With DFT-PBEsol, we obtain for In4Rh2YLa (space group #12) (superlattice period 2 + 2) a density of states N(E) averaged over approximately EF ± 0.4 eV of 0.515 states/eV per atom.
Calculations on Ru3WTi4 (space group #123) with DFT-HSE06 yield a heat of formation of -0.73 eV per atom.
With DFT-PBEsol, we obtain for MgAsP (space group #24) (superlattice period 1 + 1) a heat of formation of -0.32 eV per atom.
With r²SCAN+rVV10, we obtain for SnPbCdZnRb4 (space group #8) a computed electronic band gap of 0.42 eV.
With SCAN+rVV10, we obtain for SnTiSe2S2 (space group #8) (superlattice period 1 + 1) a computed electronic band gap of 0.00 eV.
With SevenNet-l3i5 (machine-learned potential), we obtain for InNi2Pr (space group #51) an atomic volume of 19.2 Å3/atom.
With MS2, we obtain for Ru2VSi (space group #225) (remark: not the ground state) a density of states N(E) averaged over approximately EF ± 0.4 eV of 0.483 states/eV per atom, a spin polarization ratio near the Fermi energy of 94.41 % and a max. atomic spin moment ms of 0.969 μB.
With DFT-PBEsol, we obtain for Ag4Si2TeSSe4 (space group #26) (superlattice period 2 + 2) a median energy of optical excitations of 3.819 eV.